First-principles data

karrooite (Ti2MgO5) [Cmcm, #63], P on the O site (P_{O}) (next to 1 Mg and 3 Ti), 1 in 30 | DFT (PBEsol) | cell spin magnetic moment 1 μ_B | largest on-site spin moment 0.408 μ_B
Cd6MgSe3Te4 [R3m, #160], In on the Cd site (In_{Cd}) (site 5 of 6), 1 in 18 | DFT (PBEsol) | substitutional energy 0.64 eV
AlMoWTi [F-43m, #216] | PET-OMAD-S (machine-learned potential) | isotropic shear modulus μ (Hill approximation) 32.80 GPa | VRH Young's modulus 93.10 GPa | C11 203.3 GPa | C12 186.3 GPa | C44 73.59 GPa | Poisson's ratio (Hill) 0.419
SnGaPdSc3 [I4/mmm, #139] | r2SCAN+D3(BJ) | heat of formation -0.73 eV atom⁻¹
Al5Ta4 [I4/mmm, #139], (100) face, 8.8 Å film | r2SCAN meta-GGA | mean nearest-neighbour distance 2.764 angstrom | slab thickness between the outermost nuclei 7.393 angstrom | minimum atomic pair distance r_min 2.725 angstrom
Au3Pd2Ca2 [C2/m, #12], (001) face, 19.2 Å film | HISS (remark: doubtful: it includes the strain energy of another functional's geometry) | surface energy γ 1.02 J/m^2
D019 SnTi3 [P63/mmc, #194], Pt on the Sn site (Pt_{Sn}), 8.33% Pt | DFT (PBEsol) (remark: doubtful: the average over energy may be far from the value at the Fermi level itself, and can even change the other way) | DOS near EF (about ±0.4 eV) 1.208 states/eV per atom
GaSe, neutral Se-on-Ga antisite in a sheet, 36-atom cell | r2SCAN meta-GGA | cell spin magnetic moment 1 μ_B | largest on-site spin moment 0.273 μ_B
Ta2BaS6 [C2/m, #12] | r2SCAN meta-GGA | heat of formation -1.34 eV atom⁻¹
Al3Au2RhHf3 [P-62m, #189], (10-10) face, 5.8 Å film | r2SCAN meta-GGA | surface energy γ 2.12 J/m^2
Ag3Au2Y3 [P-62m, #189], (10-10) face, 19.1 Å film | r2SCAN+SOC | WF 3.44 eV
MgCdTe2 [I-42d] | r2SCAN+D3(BJ)+SOC | heat of formation -0.77 eV atom⁻¹
Ru2ScKO6 [Imm2, #44] | DFT (PBEsol) (remark: doubtful) | isotropic shear modulus μ (Hill approximation) 65.81 GPa | VRH Young's modulus 177.4 GPa | Poisson's ratio (Hill) 0.348 | polycrystalline longitudinal sound velocity 7.027 km/s | transverse wave speed cT in a polycrystalline solid 3.395 km/s | elastic-constant Debye temperature TD 509.1 K
Cr3CN [Cmcm, #63] | AM05 | DOS near EF (about ±0.4 eV) 0.845 states/eV per atom
Si4C3Ge [Pmc21, #26], neutral vacant Si site (Va_{Si}) (next to 3 C), 32-atom cell | r2SCAN meta-GGA | mean radial displacement of the defect's first coordination shell (positive outward) 0.032 angstrom | largest host-atom relaxation distance 1.943 angstrom
Pt5S5Se3Te2 [P3m1], neutral Te vacancy (site 2 of 2), 45-atom cell | r2SCAN+D3(BJ) | mean radial displacement of the defect's first coordination shell (positive outward) -0.075 angstrom | largest host-atom relaxation distance 0.127 angstrom